Task: estimate the HSE06//r2SCAN+rVV10 result for the reaction H(g) → H(surface) on initially bare Si(111), with adatoms and rest atoms (2×2), after adsorbing 2.6 H per nm² (1.53 nm² cell) (remark: r2SCAN+rVV10 missed its lab check on metals; a rebuilt layer, which a real surface needn't reach).
Answer: coverage-averaged reaction energy, 0 → this coverage -3.39 eV

Task: estimate the HSE06//r2SCAN+rVV10 result for the reaction H2O(g) → O(surface) + H2(g) on clean p(2×2)-reconstructed Ge(100) surface with asymmetric (buckled) dimers after uptake of 6.3 O atoms/nm² (1.28 nm² cell) (remark: r2SCAN+rVV10 missed its lab check on metals; a rebuilt layer, which a real surface needn't reach).
Answer: coverage-averaged reaction energy, 0 → this coverage 0.02 eV

Task: estimate the r2SCAN+rVV10 result for the reaction 1/2 N2(g) → N(surface) on bare Ir(111) following nitrogen adsorption, 1.3 × 10¹⁴ cm⁻² N added (0.76 nm² cell) (remark: this method missed its lab check).
Answer: coverage-averaged reaction energy, 0 → this coverage -0.38 eV

Task: estimate the RPBE//r2SCAN+rVV10 result for the reaction 1/2 F2(g) → F(surface) on F/GaN(10-10) with 6.1 F atoms nm⁻² adsorbed on the originally clean surface (0.99 nm² cell) (remark: not checked against measurements; a rebuilt layer, which a real surface needn't reach).
Answer: coverage-averaged reaction energy, 0 → this coverage -2.92 eV and average ΔE of reaction over the coverage range from 2.0 per nm² to the present coverage -3.11 eV

Task: estimate the r2SCAN+rVV10 result for the reaction HCl(g) → Cl(surface) + 1/2 H2(g) on bare Mo(110) following chlorine adsorption, 1.2 × 10¹⁴ cm⁻² Cl added (0.84 nm² cell) (remark: this method missed its lab check).
Answer: coverage-averaged reaction energy, 0 → this coverage -2.31 eV

Task: estimate the r2SCAN+rVV10 result for the reaction O(surface) + Cl2(g) → 2 Cl(surface) + 1/2 O2(g) on initially bare rutile SnO2(110), after replacing 7.0 O per nm² by 2 Cl each (1.29 nm² cell) (remark: not checked against measurements; a rebuilt layer, which a real surface needn't reach; sensitive to the slab's thickness).
Answer: coverage-averaged reaction energy, 0 → this coverage -0.39 eV

Q: What does rev-vdW-DF2//r2SCAN+rVV10 give for the reaction O(surface) + 2 HBr(g) → 2 Br(surface) + H2O(g) on rearranged form of bare β-Ga2O3(010), after replacing 0.7 O per nm² by 2 Br each (1.37 nm² cell) (remark: not checked against measurements; a rebuilt layer, which a real surface needn't reach)?
A: The coverage-averaged reaction energy, 0 → this coverage is -2.94 eV.

Q: What does rev-vdW-DF2//r2SCAN+rVV10 give for the reaction HF(g) → HF(surface, split or whole) on β-Si3N4(0001) slab functionalized with F (6.0 nm⁻²) and NH (6.0 nm⁻²), with HF subsequently adsorbed at 1.3 nm⁻² (1.50 nm² cell) (remark: not checked against measurements; a rebuilt layer, which a real surface needn't reach)?
A: The coverage-averaged reaction energy, 0 → this coverage is -0.82 eV and the average ΔE of reaction over the coverage range from 0.7 per nm² to the present coverage is -1.33 eV.

Task: estimate the RPBE//r2SCAN+rVV10 result for the reaction HCl(g) → HCl(surface, split or whole) on OH-bearing a-SiO2 + 5.5 HCl(ads)/nm² in a rearranged geometry (1.45 nm² cell) (remark: not checked against measurements; a rebuilt layer, which a real surface needn't reach; one patch of a glass that a learned potential made).
Answer: coverage-averaged reaction energy, 0 → this coverage -0.05 eV and average ΔE of reaction over the coverage range from 4.1 per nm² to the present coverage 0.30 eV

Task: estimate the RPBE//r2SCAN+rVV10 result for the reaction S(surface) + 1/2 F2(g) → F(surface) + 1/2 S2(g) on 2D MoS2 (one monolayer thick) after swapping 1.4 S atoms per square nanometre for F (1.40 nm² cell) (remark: not checked against measurements).
Answer: coverage-averaged reaction energy, 0 → this coverage 0.01 eV

Task: estimate the RPBE//r2SCAN+rVV10 result for the reaction OH(surface) + HF(g) → F(surface) + H2O(g) on OH-covered am-Al2O3 in a rearranged geometry, with 5.4 × 10¹⁴ OH/cm² replaced by F (1.11 nm² cell) (remark: not checked against measurements; a rebuilt layer, which a real surface needn't reach; one patch of a glass that a learned potential made).
Answer: coverage-averaged reaction energy, 0 → this coverage -0.40 eV and average ΔE of reaction over the coverage range from 3.6 per nm² to the present coverage -0.31 eV

Task: estimate the rev-vdW-DF2//r2SCAN+rVV10 result for the reaction OH(surface) + 1/2 F2(g) → F(surface) + 1/2 O2(g) + 1/2 H2(g) on Si0.5Ge0.5(100), with OH on each dimer's Si and H on its Ge, on alternate sides of the row, after replacing 3.3 OH per nm² by F (1.23 nm² cell) (remark: r2SCAN+rVV10 missed its lab check on metals; one random arrangement of the alloy).
Answer: coverage-averaged reaction energy, 0 → this coverage -0.67 eV

Task: estimate the rev-vdW-DF2//r2SCAN+rVV10 result for the reaction 1/2 F2(g) → F(surface) on bare Al(100) following fluorine adsorption, 25.1 × 10¹⁴ cm⁻² F added (1.27 nm² cell) (remark: r2SCAN+rVV10 missed its lab check; a rebuilt layer, which a real surface needn't reach).
Answer: coverage-averaged reaction energy, 0 → this coverage -4.73 eV and average ΔE of reaction over the coverage range from 18.9 per nm² to the present coverage -5.04 eV

Q: What does rev-vdW-DF2//r2SCAN+rVV10 give for the reaction 1/2 H2(g) → H(surface) on bare Pd(111) following hydrogen adsorption, 5.1 × 10¹⁴ cm⁻² H added (0.79 nm² cell) (remark: r2SCAN+rVV10 missed its lab check; its electronic state is in doubt; r2SCAN+rVV10's magnetism here may be an artefact)?
A: The coverage-averaged reaction energy, 0 → this coverage is -0.54 eV and the average ΔE of reaction over the coverage range from 3.8 per nm² to the present coverage is -0.54 eV.

Task: estimate the HSE06//r2SCAN+rVV10 result for the reaction HCl(g) → Cl(surface) + 1/2 H2(g) on initially bare GaAs(110), after adsorbing 5.9 Cl per nm² (1.35 nm² cell) (remark: r2SCAN+rVV10 missed its lab check on metals; a rebuilt layer, which a real surface needn't reach).
Answer: coverage-averaged reaction energy, 0 → this coverage -0.79 eV

Task: estimate the HSE06//r2SCAN+rVV10 result for the reaction O(surface) + 1/2 S2(g) → S(surface) + 1/2 O2(g) on rearranged form of bare monoclinic HfO2(001), after replacing 0.9 O per nm² by S (1.05 nm² cell) (remark: not checked against measurements).
Answer: coverage-averaged reaction energy, 0 → this coverage 1.37 eV

Q: What does r2SCAN+rVV10 give for the reaction HBr(g) → HBr(surface, split or whole) on initially bare AlN(10-10), after adsorbing 3.2 HBr per nm² (0.93 nm² cell) (remark: not checked against measurements)?
A: The coverage-averaged reaction energy, 0 → this coverage is -3.58 eV and the average ΔE of reaction over the coverage range from 2.2 per nm² to the present coverage is -3.31 eV.

Task: estimate the RPBE//r2SCAN+rVV10 result for the reaction HCl(g) → Cl(surface) + 1/2 H2(g) on initially bare InP(110), after adsorbing 12.2 Cl per nm² (1.47 nm² cell) (remark: r2SCAN+rVV10 missed its lab check on metals; a rebuilt layer, which a real surface needn't reach).
Answer: coverage-averaged reaction energy, 0 → this coverage -0.33 eV

Task: estimate the RPBE//r2SCAN+rVV10 result for the reaction HBr(g) → Br(surface) + 1/2 H2(g) on Br/TiN(100) with 2.8 Br atoms nm⁻² adsorbed on the originally clean surface (0.71 nm² cell) (remark: not checked against measurements).
Answer: coverage-averaged reaction energy, 0 → this coverage -1.31 eV

Q: What does HSE06//r2SCAN+rVV10 give for the reaction O(surface) + H2S(g) → S(surface) + H2O(g) on initially clean monoclinic ZrO2(-111) with 5.3 O atoms per nm² replaced by S (1.33 nm² cell) (remark: not checked against measurements)?
A: The coverage-averaged reaction energy, 0 → this coverage is 0.07 eV and the average ΔE of reaction over the coverage range from 3.0 per nm² to the present coverage is 0.46 eV.

Task: estimate the HSE06//r2SCAN+rVV10 result for the reaction O(surface) + 2 HBr(g) → 2 Br(surface) + H2O(g) on Br-substituted anatase TiO2(101), with 1.7 O/nm² of the initially bare surface replaced by 2 Br per O (1.16 nm² cell) (remark: not checked against measurements).
Answer: coverage-averaged reaction energy, 0 → this coverage -0.71 eV and average ΔE of reaction over the coverage range from 0.9 per nm² to the present coverage -0.69 eV

Q: What does RPBE//r2SCAN+rVV10 give for the reaction HBr(g) → HBr(surface, split or whole) on (10-10) surface of wurtzite ZnO with 6.0 HBr per nm² adsorbed on the bare surface (1.34 nm² cell) (remark: not checked against measurements; a rebuilt layer, which a real surface needn't reach)?
A: The coverage-averaged reaction energy, 0 → this coverage is -1.52 eV and the average ΔE of reaction over the coverage range from 4.5 per nm² to the present coverage is -0.66 eV.

Task: estimate the rev-vdW-DF2//r2SCAN+rVV10 result for the reaction HCl(g) → HCl(surface, split or whole) on initially bare bixbyite Y2O3(111), after adsorbing 9.3 HCl per nm² (1.94 nm² cell) (remark: not checked against measurements; a rebuilt layer, which a real surface needn't reach).
Answer: coverage-averaged reaction energy, 0 → this coverage -1.56 eV and average ΔE of reaction over the coverage range from 6.2 per nm² to the present coverage -0.79 eV

Q: What does RPBE//r2SCAN+rVV10 give for the reaction HBr(g) → Br(surface) + 1/2 H2(g) on bare Cu(100) following bromine adsorption, 3.9 × 10¹⁴ cm⁻² Br added (1.01 nm² cell) (remark: r2SCAN+rVV10 missed its lab check)?
A: The coverage-averaged reaction energy, 0 → this coverage is -1.07 eV.

Task: estimate the HSE06//r2SCAN+rVV10 result for the reaction H2O(g) → O(surface) + H2(g) on 4H-SiC(0001), with one H on each top Si atom, after adsorbing 6.1 O per nm² (0.98 nm² cell) (remark: r2SCAN+rVV10 missed its lab check on metals; a rebuilt layer, which a real surface needn't reach; on the hexagonally stacked one of this polytype's two terraces; this coverage is unstable against its neighbours, or a lower structure was missed).
Answer: coverage-averaged reaction energy, 0 → this coverage -1.06 eV

Task: estimate the rev-vdW-DF2//r2SCAN+rVV10 result for the reaction HF(g) → HF(surface, split or whole) on rearranged hydroxylated h-La2O3(0001) (OH-terminated) + 1.7 adsorbed HF/nm² (1.20 nm² cell) (remark: not checked against measurements; a rebuilt layer, which a real surface needn't reach).
Answer: coverage-averaged reaction energy, 0 → this coverage -1.80 eV and average ΔE of reaction over the coverage range from 0.8 per nm² to the present coverage -1.72 eV

Q: What does r2SCAN+rVV10 give for the reaction 1/2 O2(g) → O(surface) on bare Ru(10-10) following oxygen adsorption, 13.1 × 10¹⁴ cm⁻² O added (0.92 nm² cell) (remark: this method missed its lab check; r2SCAN+rVV10's magnetism here may be an artefact)?
A: The coverage-averaged reaction energy, 0 → this coverage is -2.44 eV and the average ΔE of reaction over the coverage range from 8.7 per nm² to the present coverage is -1.69 eV.

Q: What does r2SCAN+rVV10 give for the reaction O(surface) + F2(g) → 2 F(surface) + 1/2 O2(g) on F-substituted bixbyite In2O3(111) (initially bare, 1.7 O nm⁻² replaced, 2 F for each) (1.78 nm² cell) (remark: not checked against measurements)?
A: The coverage-averaged reaction energy, 0 → this coverage is -5.40 eV.

Task: estimate the r2SCAN+rVV10 result for the reaction OH(surface) + 1/2 Cl2(g) → Cl(surface) + 1/2 O2(g) + 1/2 H2(g) on hydroxylated MgO(111) (13.1 bridging OH/nm²) after OH → Cl exchange at 1.1 sites per nm² (0.92 nm² cell) (remark: not checked against measurements).
Answer: coverage-averaged reaction energy, 0 → this coverage 1.13 eV

Q: What does r2SCAN+rVV10 give for the reaction OH(surface) + 1/2 Br2(g) → Br(surface) + 1/2 O2(g) + 1/2 H2(g) on rearranged form of amorphous InGaZnO4 with OH, after replacing 5.2 OH per nm² by Br (1.16 nm² cell) (remark: not checked against measurements; a rebuilt layer, which a real surface needn't reach; one patch of a glass that a learned potential made)?
A: The coverage-averaged reaction energy, 0 → this coverage is 1.30 eV.

Q: What does rev-vdW-DF2//r2SCAN+rVV10 give for the reaction H(g) → H(surface) on bare Rh(111) following hydrogen adsorption, 12.1 × 10¹⁴ cm⁻² H added (0.75 nm² cell) (remark: r2SCAN+rVV10 missed its lab check; its electronic state is in doubt; r2SCAN+rVV10's magnetism here may be an artefact)?
A: The coverage-averaged reaction energy, 0 → this coverage is -2.92 eV.